formula & symmetry & method & formation energy [eV per atom] \\
\hline
Na3Ba2US6 & C2/m & r2SCAN+rVV10 & -1.84 \\